Mo (Im-3m), Ta-C pair (Ta on Mo's site and interstitial C), 108-site supercell, 1.99 Å apart, sharing 4 host neighbours, C beside 5 Mo by r²SCAN → closest C-Mo contact 1.92 Å